First-principles data

hydroxylated monoclinic-phase HfO₂ (-111), OH site density 2.3 per nm² terminal plus 2.3 per nm² bridging, reaction O-AlMeCl* + H2O → O-AlCl(OH)* + CH4 (co-reactant's ligand exchange; following O-H* + AlMe2Cl → O-AlMeCl* + CH4; the grafted Al is bonded to one O and one OH of the surface), 1.31 nm² cell / r2SCAN+rVV10 / Bader charge of the reacting Al atom at the transition state 2.55 e / Bader charge of the reacting C atom at the transition state -0.67 e / Bader charge of the reacting O atom at the transition state -1.31 e / Bader charge of the reacting H atom at the transition state 0.47 e
BAs (space group F-43m), O on As's site at the B core of the 90° Shockley partial, Burgers vector 1/6⟨112⟩, line along ⟨110⟩, glide plane (111), core structure: glide set, with the double-period reconstruction, one defect per 13.5 Å of line / HSE06 on r2SCAN geometries (remark: the same calculation in r2SCAN missed its lab check in Si; includes the potential of a charged line, which depends on the cell; an electronic state is unsure) / binding energy to the dislocation (positive if they attract, Fermi level at mid-gap, charge +1 at the core and 0 in the bulk) 2.16 eV / binding energy to the dislocation (positive if they attract, charge +1) 2.64 eV
F-terminated Si(100)-(2×1), one F per dimer atom, etch step (*Ge)(*Si)(*SiF)SiF + F(g) → Si-F-Si, with the radical bridging the two atoms whose bond has parted (F• breaking the Si-Si dimer bond; Ge in place of one of the site's Si neighbours), 1.18 nm² cell / RPBE//r2SCAN+rVV10 (remark: not checked against measurements; its electronic state is in doubt) / reaction energy (from the separated reactants to the product) -3.30 eV
first transition state in the aqueous cleavage of the Si-Si bond of SiH-Si at a corner of a ten-atom cage cut from silicon and capped with H, as on a (111) face (a cluster model of silicon) by OH⁻, 3 further explicit waters, etchant at 1 mol/L, associative path; at this point: Si-O forms / ωB97M-V/SMD//B3LYP-D4 / Si-Si Wiberg bond order (bond to the leaving group) 0.99 / intrinsic atomic orbital charge on the central Si 0.16 e / intrinsic atomic orbital charge on the leaving Si 0.24 e / Si-O Wiberg bond order (forming bond) 0.11
the aqueous cleavage of the In-As bond of In(OH)2(H2O)-AsH2 (a cluster model of InAs) by HF, no further explicit waters, etchant at 1 mol/L, a second alternative to the lowest path found, a path on which the metal first binds the new group / PBE0-D3(BJ)/SMD//B3LYP-D4 (remark: this method missed its lab check; the metal has fewer neighbors than in many solids, so may react far more easily than its film; the metal may hold too few waters; ωB97M-V's barriers on metals are below measured ones) / Gibbs energy barrier at 25 °C (largest rise from the reactants or any minimum reached first) 115.2 kJ/mol
amorphous In-Ga oxide (In:Ga = 1:2), In atom (bonded to 5 O; to 6 O without the defect; 2.77 Å from the defect) at an O vacancy (charge 0; the missing O was bonded to 3 In and 1 Ga; nearest metals Ga at 1.8 Å, In at 2.0 Å, In at 2.0 Å, In at 2.8 Å and In at 3.6 Å) / HSE06 on r2SCAN geometries (remark: such values missed their lab check, which had only other elements; a learned potential made the glass) / quadrupole coupling C_Q of ¹¹⁵In 278 MHz
an As dangling bond (backed by two Ga and one As) with Se in place of the As near the interface of Al2O3 on As-terminated GaAs(001), 1.2 Å into the GaAs from interface 2, the lower As-terminated (001) face of GaAs against Al2O3 / HSE06 (remark: one site in one model; this method missed its lab check) / transition level above valence band of GaAs (0/-1) 1.02 eV / transition level above valence band of GaAs (-1/-2) 1.03 eV
Cu (space group Fm-3m), ordered alloy with Ge on 1 of 16 Cu sites, neutral Cu15Ge cell of symmetry Im-3m, in tension along [110], other stresses relaxed / r2SCAN / strain energy (at 1% tensile strain) 0.5 meV/atom / strain energy (at 2.5% tensile strain) 2.8 meV/atom / strain energy (at 5% tensile strain) 9.6 meV/atom / strain energy (at 6.2% tensile strain) 13.6 meV/atom / strain energy (at 7.5% tensile strain) 17.8 meV/atom / strain energy (at 8.1% tensile strain) 19.8 meV/atom